{"formula": "K2ZnSbH", "sg": "P21/m, no. 11", "xc": "HSE06 hybrid DFT", "calculated direct gap Eg^dir [eV]": 2.41, "calculated band gap with SOC [eV]": 2.31, "calculated minimum direct band gap with spin-orbit coupling [eV]": 2.36}
{"formula": "Sc3Ir2Ga3", "sg": "P-62m", "case": "193Ir Mössbauer spectrum", "xc": "r2SCAN meta-GGA", "isomer shift (IS) at the Ir site relative to Ir metal [mm/s]": 1.70}
{"formula": "KYZnSe3", "sg": "Cmcm", "xc": "r²SCAN+rVV10", "electron mass parallel to the a-axis [mₑ]": 0.30, "electron effective mass along the b axis [mₑ]": 1.2, "me*[001] [mₑ]": 1.2}
{"formula": "intermetallic Mg2TiIr3", "sg": "Cmmm, no. 65", "xc": "r2SCAN meta-GGA", "N(EF) [per eV per atom]": 0.27}
{"formula": "HfPtAu", "sg": "P4/nmm", "xc": "r2SCAN meta-GGA", "bulk modulus B [GPa]": 187}
{"formula": "NbNiAs", "sg": "Pnma", "xc": "r2SCAN meta-GGA", "average QTAIM atomic volume of Nb [Å3]": 14.2, "average QTAIM atomic volume of Ni [Å3]": 11.6, "average QTAIM atomic volume of As [Å3]": 16.6}
{"formula": "Fe5Sn", "sg": "P-3m1", "xc": "r2SCAN meta-GGA", "remark": "metallic, and in good metals electrons carry most of the heat", "Pugh's ratio B/G": 2.67, "P-wave velocity VP [km/s]": 5.14, "transverse wave speed cT [km/s]": 2.57, "Debye-averaged speed of sound [km/s]": 2.88, "θ_Debye [K]": 363, "minimum lattice contribution to the thermal conductivity [W/mK]": 1.0}
{"formula": "cobalt rhodium sulfide (Co2RhS4)", "sg": "Imma, no. 74", "xc": "r2SCAN meta-GGA", "formation energy from the elements [eV atom⁻¹]": -0.57}
{"formula": "intermetallic ZnInGa3", "sg": "I4mm, no. 107", "xc": "r2SCAN meta-GGA", "average partial charge on zinc by Bader partitioning [e]": -0.12, "average partial charge on indium by Bader partitioning [e]": 0.37, "average partial charge on gallium by Bader partitioning [e]": -0.08}
{"formula": "Zr3NiIrCuAl3", "sg": "P-6, no. 174", "xc": "r2SCAN meta-GGA", "average partial charge on zirconium by Bader partitioning [e]": 1.56, "average partial charge on nickel by Bader partitioning [e]": -3.05, "average partial charge on iridium by Bader partitioning [e]": -3.16, "average partial charge on copper by Bader partitioning [e]": -1.77, "average partial charge on aluminum by Bader partitioning [e]": 1.10}
{"formula": "Ti2Nb3Sn2", "sg": "C2/m", "xc": "r2SCAN meta-GGA", "unscreened Drude plasma energy [eV]": 2.61, "minimum Drude plasma frequency over polarization directions [eV]": 2.24, "lowest plasmon frequency [eV]": 18.42, "total solar absorptance of an opaque surface [%]": 43, "T_vis of a 10 nm film [%]": 20, "hyperbolic bandwidth [eV]": 0.00}
{"formula": "C3H11NO7P2Zn", "sg": "P-1, no. 2", "xc": "r²SCAN+rVV10", "dE_g/dP [meV/GPa]": 108, "calculated dE_g/d ln V [eV]": -3.18, "calculated aV (lowest direct gap) [eV]": -3.18, "B [GPa]": 29.5}